## V_O defect in the interface region of SiO₂ on Si(110), a-SiO₂ side, 2.6 Å from interface 2, site with 2 Si nearest neighbors
HISS results
remark: one site in one model; a metastable level in HSE06; the carrier is trapped on other atoms nearby; its rebonding leaves an atom further out short of a bond; the same calculation in HSE06 missed its lab check
(+2/+1) charge transition level above the Si VBM: 0.27 eV

## V_O defect in the interface region of HfSiO₄ on Si(001), 5.6 Å inside amorphous HfSiO₄ from interface 1 between HfSiO₄ and the upper (001) surface of Si, site with 1 Hf + 1 Si coordination
HSE results
remark: one site in one model; one charge is only metastable; not converged with the cell's size; a lower structure may be missing; this method missed its lab check
(+2/0) charge transition level above the Si VBM: -0.14 eV
distance of the (+2/0) trap level below EC of Si: 1.26 eV
defect level (+2/0) above EV of a-HfSiO₄: 2.77 eV
(+2/0) charge transition level below the CBM of amorphous HfSiO₄: 3.13 eV